Computed values

formula, space group, theory, reflectance at 450 nm [%], reflectance at 550 nm [%], reflectance at 633 nm [%], reflectance at 650 nm [%]
YSc4S5, Immm, r2SCAN, 25, 65, 80, 82
HfPt2Au, P4/mmm, r2SCAN, 49, 51, 49, 48
Ca4La2As3O2, I4/mmm, r2SCAN, 31, 28, 24, 24
Cu3Ag4, I4/mmm, r2SCAN, 65, 76, 88, 90
Nb5Ru10AlB4, P4/m, r2SCAN, 56, 56, 56, 56
Sc8Sb3PTe4, R-3m, r2SCAN, 35, 34, 35, 35
V2Mo3, R-3m, r2SCAN, 58, 60, 61, 62
Fr2NaHgF6, Fm-3m, r2SCAN, 18, 12, 8, 9
TiTaGeC, P63mc, r2SCAN, 45, 46, 49, 50
ScZr2GaC, P4/mmm, r2SCAN, 58, 54, 48, 47
Rh5GeSi2, Pbam, r2SCAN, 52, 55, 57, 57
AgMnO3, Cmmm, r2SCAN+U, 32, 33, 34, 36
Ca2Pd3CuAl4, P-4m2, r2SCAN, 68, 73, 74, 77
MgCuSn2As4, I-4, r2SCAN+rVV10, 33, 33, 35, 35
CrFeRh6, P4/mmm, r2SCAN, 72, 73, 75, 75
Ta3V3C, Fd-3m, r2SCAN, 55, 60, 60, 60
BaRhGa6, P4/mmm, r2SCAN, 50, 56, 62, 63
AgAu7In2Sb2, C2/m, r2SCAN, 70, 78, 81, 81
Sc6WBi2, P-62m, r2SCAN, 47, 43, 56, 57
Mg3In, R-3m, r2SCAN, 85, 84, 82, 81
Lu4Zn5Ge6, Cmc21, r2SCAN, 55, 54, 51, 51
VNi9Sn2, P4/mmm, r2SCAN, 61, 67, 67, 68
La3Pt2P4, C2/m, r2SCAN, 39, 39, 44, 45
hcp Rh, P63/mmc, r2SCAN, 77, 77, 79, 78
CrZn12, I4/mmm, r2SCAN, 73, 70, 67, 67
Ag5AsS5, C2/m, r2SCAN, 34, 38, 30, 31
Ca5Hg3, I4/mcm, r2SCAN, 73, 72, 71, 70
ScNi5, Cmmm, r2SCAN, 53, 58, 61, 61
NdIrGe, Pnma, r2SCAN, 47, 43, 49, 50
MgRh6P4, P-6m2, r2SCAN, 47, 45, 49, 50
Sc6Ga2Al, Immm, r2SCAN, 48, 53, 56, 57
SrZn2AlGe, I4mm, r2SCAN, 52, 52, 47, 48